N occupying the oxygen site in a-InGaZnO4 (at an O site originally bonded to Ga at 1.92 Å, Zn at 1.94 Å, Zn at 1.99 Å, Zn at 2.06 Å, Fermi level at the conduction band minimum, against ½N2 and ½O2) was studied in HISS (remark: a learned potential made the glass; not checked against measurements, and a related check on crystals missed; one site in one model), where its formation energy in charge state +1 equals 6.54 eV and its formation energy in charge state -1 equals 3.33 eV.

EtCpH adsorbed on Si-terminated NiSi2(111) (EtCpH: 1-ethylcyclopentadiene) was studied in rev-vdW-DF2 (remark: this method missed its lab check), where its adsorption energy, with more negative values meaning stronger binding equals -1.46 eV and its ΔEf [CH4(g)/H2(g) reference] equals 5.65 eV.

Within r²SCAN+rVV10, GeCl4 adsorbed on α-cristobalite SiO2(101) with 4.9 single silanols per nm² (coverage 0.61 per nm², intact) is found to have a deformation energy of the surface of 0.00 eV, an adsorbate deformation energy of 0.00 eV, a ΔE_int of the deformed adsorbate and slab of -0.44 eV, an adsorption energy contribution from nonlocal vdW correlation of -0.28 eV, a ΔZPE of adsorption of 0.01 eV and a harmonic wavenumber of the highest-frequency adsorbate mode of 449 cm^-1.

polar orthorhombic (Pca21) HfO2 ((111) film at -1% biaxial strain, single domain, axis 1 the long one and 3 along the polarization as counted from fluorite) was studied in DFT (LDA) (remark: not checked against measurements), where its piezoelectric constant e33 equals -1.64 C m⁻², its piezoelectric constant e31 equals -1.11 C m⁻², its piezoelectric constant e32 equals -1.39 C m⁻², its piezoelectric constant e15 equals -0.12 C m⁻² and its piezoelectric constant e24 equals 0.72 C m⁻².

Within DFT (r2SCAN), substitutional Mo on the Ag site at the maximum of the generalized stacking fault energy (GSFE) curve for 1/6[11-2] slip on the (111) plane in Ag (Fm-3m) is found to have a Bader charge of Mo at the site nearest the fault plane of 0.64 e, a nearest-neighbour distance of Mo at the site closest to the fault plane of 2.854 Å, a QTAIM charge of Mo at a site remote from the fault of 0.64 e, a nearest-neighbor distance of Mo far from the fault of 2.908 Å and a ΔV_rel at a site remote from the fault plane of 1.6 Å³.

Si(NH2)3–N(CH3)2 + H3O⁺(aq) (Si–N acid hydrolysis, SiCN cluster model) (3 further explicit waters, etchant at 1 mol/L, associative path) was studied in r²SCAN-D4/SMD//B3LYP-D4 (remark: this method missed its lab check), where its relative free energy of the product complex (PC) at 25 °C, with the sum of the isolated reactants set to zero equals -159.0 kJ mol⁻¹.

the second intermediate in the aqueous cleavage of the Si-N bond of Si(NH2)2(OH)-NHSiH3 (a cluster model of silicon nitride) by HF with HCl (3 further explicit waters, etchant at 1 mol/L, its parts already together, associative path; at this point: adduct) was studied in B3LYP-D4/C-PCM, where its Si–N distance to the leaving group equals 1.768 Å, its new-bond length d(Si–F) equals 1.706 Å and its angle of the new bond relative to the bond to the leaving group equals 92 °.

the electron-attachment-induced cleavage of vapor-phase Si(SiH3)F3 into neutral Si(SiH3)F2 and the atomic fluorine anion was studied in B2GP-PLYP-D3(BJ)//ωB97X-D3(BJ) (remark: not checked against measurements), where its minimum energy thermochemically required for the reaction at 0 K equals 3.42 eV.

Within r²SCAN-D4/SMD//B3LYP-D4, Si-Ge bond oxidation by CH3CO3H(aq) (SiGe under native oxide, cluster model Si(OSiH3)3-GeH3) (3 further explicit waters, etchant at 1 mol/L, multistep oxidation) (remark: this method missed its lab check; the change with temperature is unreliable; ωB97M-V's barriers for Ge and SiGe are far above those from measured etch rates) is found to have a lg(k/s⁻¹) per bond from Eyring theory at 80 °C and c(etchant) = 1 mol/L of 2.2.

Within B2GP-PLYP-D3(BJ)//ωB97X-D3(BJ), gaseous Mo(CO)(PH3)⁺ (sextet, cation of: carbonyl(phosphine)molybdenum) is found to have an electronic energy difference E(quartet) − E(sextet) of 0.32 eV.

gaseous Ta(NtBu)Cl (name: (tert-butylimido)chlorotantalum) was studied in ωB97M-V without VV10//ωB97X-D3(BJ) (remark: spin-contaminated), where its magnitude of the dipole moment equals 1.23 D.

O interstitial near the amorphous Al2O3/amorphous InGaZn4O7 interface (0.6 Å into the amorphous InGaZn4O7 from interface 2, bonded to 1 In + 1 O + 1 Zn at charge 0, bonded to 1 Al + 2 In + 1 Zn at charge -2) was studied in hybrid DFT (HSE06) (remark: one site in one model; a metastable level; not converged with the cell's size; this method missed its lab check), where its vertical charge transition level above the VBM of amorphous InGaZn4O7 (charge -1 → -2) equals 3.20 eV, its ionic relaxation energy in charge state -2 after a vertical transition from charge state -1 equals 1.79 eV and its total mass-weighted displacement, -1/-2 equals 3.7 amu^½ Å.

Within ωB97M-V//PBE0-D3(BJ), the gas-phase reaction GeCl3(StBu) → GeCl3(SH) + Me2C=CH2 (remark: not checked against measurements) is found to have a HTS − H_reactants at 298 K, single step of 176.2 kJ mol⁻¹, a ΔG‡ (298 K, 1 bar), one step of 170 kJ mol⁻¹, a ΔG‡ (500 K, 1 bar), one step of 167 kJ mol⁻¹ and a ΔG‡ (700 K, 1 bar), one step of 164 kJ mol⁻¹.

the gas-phase dissociative electron attachment e⁻ + ZrCpMe → ZrCp⁻ + CH3 was studied in ωB97M-V//ωB97X-D3(BJ) (remark: not checked against measurements; spin-contaminated), where its minimum energy thermochemically required for the reaction at 0 K equals 2.46 eV.

Within DFT-PBEsol, scandium-doped AlN, rocksalt phase, doping level 33.3% of cation sites (stress-free, one quasi-random Al32Sc16N48 cell) (remark: the same calculation in r2SCAN+rVV10 missed its lab check) is found to have an E − Ewz of 39.5 meV per formula unit.

A W dopant on a Ge site in zinc-blende GeSi was studied in r²SCAN with HSE06 band edges, where its ZPL (h⁺ capture at q = -1) equals 0.78 eV, its dFC (hole capture, initial charge state -1) equals 0.07 eV and its luminescence band width at room temperature for capture of a hole by the defect with charge -1 equals 0.14 eV.